Within r²SCAN, ordered Sr2Mg0.5Zn0.5 (P4/mmm) is found to have a dNN(Sr–Zn) of 3.41 Å and a dNN(Sr–Mg) of 3.59 Å.
Within r²SCAN, Ni2InSn intermetallic (Pmm2) is found to have a first-neighbor distance r(Ni–Ni) of 2.57 Å, a dNN(Ni–Sn) of 2.58 Å and a dNN(Ni–In) of 2.64 Å.
Sr3SnN (strontium tin nitride) (P63/mmc) was studied in r2SCAN+rVV10, where its dNN(Sr–N) equals 2.52 Å and its dNN(Sr–Sn) equals 3.66 Å.
Sr2MnNpS6 (P21/c) was studied in r²SCAN, where its dNN(Mn–S) equals 2.45 Å, its dNN(Np–S) equals 2.56 Å and its dNN(Sr–S) equals 3.00 Å.
Within r²SCAN, Sr3Ca12Mg intermetallic (P4/mmm) is found to have a first-neighbor distance r(Ca–Ca) of 3.67 Å, a dNN(Ca–Mg) of 3.67 Å and a dNN(Sr–Ca) of 4.00 Å.
Within r²SCAN, Na3Li3CdCl8 (R-3m) is found to have a dNN(Li–Cl) of 2.62 Å, a dNN(Cd–Cl) of 2.63 Å and a dNN(Na–Cl) of 2.78 Å.
Within r²SCAN, CaRu2Si2 (calcium ruthenium silicide) (Fddd) is found to have a dNN(Ru–Si) of 2.29 Å and a dNN(Ca–Si) of 3.22 Å.
Within r²SCAN, Fe6CoIr intermetallic (P4/mmm) is found to have a dNN(Fe–Co) of 2.47 Å, a first-neighbor distance r(Fe–Fe) of 2.47 Å and a dNN(Fe–Ir) of 2.53 Å.
K3Sr2PdO6 (potassium strontium palladium oxide) (C2/m) was studied in r²SCAN, where its dNN(Pd–O) equals 2.05 Å, its dNN(Sr–O) equals 2.48 Å and its dNN(K–O) equals 2.63 Å.
La3MnSe6 (lanthanum manganese selenide) (Cmc21) was studied in r2SCAN+rVV10, where its dNN(Mn–Se) equals 2.44 Å and its dNN(La–Se) equals 2.93 Å.
Ba3Mg4Ag2 intermetallic (C2/m) was studied in r²SCAN, where its dNN(Mg–Ag) equals 2.74 Å, its dNN(Ba–Ag) equals 3.43 Å and its dNN(Ba–Mg) equals 3.59 Å.
Within r2SCAN+rVV10, Ba2AgAuP2 (barium silver gold phosphide) (P-6m2) is found to have a dNN(Ag–P) of 2.57 Å, a dNN(Au–P) of 2.57 Å and a dNN(Ba–Au) of 3.40 Å.